Simulation summary

CuZn₂AlSe₄ (I4̄2m) by r2SCAN -> work of adhesion to Ag(111) by r2SCAN 0.53 J/m², energy of the interface with Ag(111) by r2SCAN 0.86 J/m², wetting ratio with Ag(111) by r2SCAN 0.29
Fm-3m LaP(100) on P63/mmc MoTe2(0001) by r²SCAN+rVV10 with HSE06 band edges -> valence offset (film less substrate) 0.807 eV, conduction offset (film less substrate) -0.327 eV
AuGa2 on InAlAs2(110) by r²SCAN with HSE06 band edges (remark: this method failed a lab check: a barrier's change between two contacts on one III–V crystal; this method failed a lab check: a barrier's change between two nitrides or other such compounds on Si or Ge) -> electron barrier 0.659 eV, hole barrier 0.701 eV
Tl(0001)/InTaO₄(010) interface by r²SCAN+rVV10 -> spacing 2.38 Å
Mg(0001) (P6₃/mmc)/Ti₃AlC₂(0001) (P6₃/mmc) by r²SCAN+rVV10 -> work of separation 2.98 J/m², shortest distance across 3.08 Å, contact potential -0.947 eV
AgCuS(110) (Cmcm)/C(100) (Fd3̄m) heterojunction, lattice match 2 by r²SCAN+rVV10 with HSE06 band edges -> valence offset (film less substrate) 0.688 eV, conduction offset (film less substrate) -3.49 eV
GaSb/In₀.₉₃₇₅Ga₀.₀₆₂₅As on a (001) GaSb substrate by HSE06+SOC -> electron barrier from the first layer into the second -0.892 eV, hole barrier from the first layer into the second 0.544 eV, calculated first layer's gap 0.589 eV, calculated second layer's gap 0.241 eV
Pm-3m YZn(110) on Fm-3m CaO(100) by r²SCAN+rVV10 with HSE06 band edges (remark: this method failed a lab check: a barrier's change between two metals on one substrate) -> electron barrier 0.971 eV, hole barrier 4.34 eV